Computed values

HSE06 predicts that a neutral copper vacancy in Ti2Rh9Cu in P4/mmm (48-site supercell, all Δμ = 0 relative to the elemental phases) (remark: doubtful: it includes the strain energy of another functional's geometry) has a formation energy of 1.7 eV.
PBEsol predicts that a neutral magnesium vacancy in MgHgS2 in I-42d (40-site supercell, all Δμ = 0 relative to the elemental phases) (remark: doubtful) has a formation energy of 5.5 eV.
HSE06 predicts that a neutral hydrogen interstitial defect in Sc2PBi in R-3m (28-site supercell, all Δμ = 0 relative to the elemental phases) (remark: doubtful: it includes the strain energy of another functional's geometry) has a formation energy of 0.7 eV.
HSE06 gives a neutral oxygen interstitial defect in Ba6GaSb2 in P31m (27-site supercell, all Δμ = 0 relative to the elemental phases) (remark: doubtful: it includes the strain energy of another functional's geometry) a formation energy of -5.1 eV.